First-principles data

Compound; Case; Method; Remark; Lower limit of log10 of the uptake rate on Mo(110) over that on AlN (550 °C); Upper limit of log10 of the uptake rate on Mo(110) over that on AlN (550 °C)
clean Mo(110) versus NH2-terminated AlN(0001) with one quarter of the top Al atoms carrying NH3 instead; "initial uptake of MoCl5 after the inhibitor butanal (100 Pa; a layer with a one-molecule gap in each cell wherever it stays), precursor at 10 Pa"; transition-state theory on r2SCAN+rVV10 (no better than guessing on published processes); "this method missed its lab check on sticking probabilities; first steps on ideal surfaces, not a film's selectivity; the limits are for a further step that takes 1 s or no time; this approach missed its lab check on selectivity; uptake on AlN is rough; uptake on Mo(110) is rough"; 2.4; 3.8